Within r2SCAN meta-GGA, CaY15O24 (C2) is found to have a magnetisation of 0.019 T and a spin polarisation at Fermi level of -78 %.
Within r²SCAN+U, Ag3MnO4 (C2/c) is found to have a magnetisation of 0.20 T.
Within r2SCAN meta-GGA, Ti5FeRh6 (Immm) is found to have a magnetisation of 0.11 T and a spin polarisation at Fermi level of -14 %.
Within r²SCAN+U, CsPbPuI6 (P312) is found to have a magnetisation of 0.12 T.
Ti3AsTe3 (P6_3/m) was studied in r²SCAN+rVV10, where its magnetisation equals 0.069 T and its spin polarisation at Fermi level equals -24 %.
Within r²SCAN+U, AgCuSbO4 (Imma) is found to have a magnetisation of 0.13 T.
Within r2SCAN meta-GGA, niobium(IV) diphosphate (Pca2_1) is found to have a magnetisation of 0.080 T.
Within r2SCAN meta-GGA, barium americate (Imma) is found to have a magnetisation of 0.70 T.